According to transition-state theory on rev-vdW-DF2//r2SCAN+rVV10 (no better than guessing on published processes), the initial uptake of bis(cyclopentadienyl)dimethylhafnium with no inhibitor on bare Cu(111) vs. AlN(0001) with every outermost Al atom capped, NH2:NH3 = 3:1 (precursor at 10 Pa) (remark: this method missed its lab check on sticking probabilities; first steps on ideal surfaces, not a film's selectivity; the limits are for a further step that takes 1 s or no time; this approach missed its lab check on selectivity; uptake on AlN is rough; uptake on Cu(111) may be too high) has a lower limit of log_10[R_uptake(Cu(111))/R_uptake(AlN)] at 150 °C of 12.4, a lower limit of log_10[R_uptake(Cu(111))/R_uptake(AlN)] at 250 °C of 9.7, a lower limit of log_10[R_uptake(Cu(111))/R_uptake(AlN)] at 350 °C of 8.1, an upper limit of log10(R_Cu(111)/R_AlN) for uptake at 150 °C of 18.1, an upper limit of log10(R_Cu(111)/R_AlN) for uptake at 250 °C of 14.5 and an upper limit of log10(R_Cu(111)/R_AlN) for uptake at 350 °C of 12.1.